Simulation summary

Q: What does GW (G0W0 from r2SCAN) give for gurimite (Ba3V2O8) (under biaxial strain of -2% in the (0001) plane)?
A: The computed direct band gap is 6.493 eV.
Experimentally, unstrained Ba3V2O8 (rhombohedral, R-3m) has an optical gap of 4.0 eV (fundamental absorption boundary, optical absorption).

Q: What does r2SCAN+D3(BJ) give for C10H20N6NiO8S2 [P-1, no. 2] (pressure: 0.5 GPa)?
A: The computed direct band gap is 1.876 eV.

Task: estimate the r2SCAN result for stannite Cu2CdGeTe4 (strained +4.5% in shear between [110] and [001]) (remark: doubtful: the gap is so narrow that the bands may be crossed or inverted).
Answer: computed direct band gap 0.150 eV

Task: estimate the GW (G0W0 from r2SCAN) result for C6HCl2N3O6 [C2, no. 5] (pressure: 1.5 GPa).
Answer: computed direct band gap 5.222 eV